DFT results

| Compound | Symmetry | Case | Theory | Remark | Result |
|---|---|---|---|---|---|
| KGaSe2 | C2/c | - | DFT-LDA | doubtful: it relaxed to a cell whose proportions differ from the given one's by over 8% | calculated min. direct gap 2.232 eV |
| CuTlTe2 | I-42d | - | GGA-PBEsol | - | bulk modulus B 46 GPa |
| In5AlSb5As | P3m1 | - | rVV10 | - | mean atomic volume 34.8 Å3/atom |
| Cu2InAlO4 | C2/m | - | GGA-PBEsol | - | Debye temperature (elastic) 446.4 K |
| Cd4Co | I4/m | under biaxial strain of +0.75% in the (001) plane | GGA-PBEsol | - | lattice strain perpendicular to the (001) planes -0.679 % |
| WTeSe4 | P2/m | - | DFT-LDA | - | mean atomic volume 23.5 Å3/atom |
| MoNbCu3Al3 | P4mm | - | PET-OMAD-S (machine-learned potential) | - | G_VRH 67.99 GPa; E_VRH 176.2 GPa; C11 206.2 GPa; C12 129.4 GPa; C13 103.2 GPa; C33 211.3 GPa |
| LaAgZn2 | F-43m | - | MACE-MPA-0 (machine-learned potential) | - | lowest zone-centre optic mode frequency (negative when imaginary) 72.61 1/cm |
| Cd2BiSbO6 | R-3 | - | GGA-PBEsol | - | C13 83.47 GPa; C33 121.9 GPa; C44 55.76 GPa; Voigt-Reuss-Hill Poisson ratio ν_VRH 0.309; polycrystalline longitudinal sound velocity 5.005 km/s; transverse wave speed c_T in a polycrystalline solid 2.632 km/s |
| MnPd2Cu | Fm-3m | - | r²SCAN | - | lowest zone-centre optic mode frequency (negative when imaginary) 152.0 1/cm |
| Ta3NbNi2 | Fmm2 | - | HSE | - | lowest zone-centre optic mode frequency (negative when imaginary) 55.40 1/cm |
| Ti4MoWAl6 | C2/m | - | r²SCAN+SOC | - | calculated electronic band gap 0.00 eV |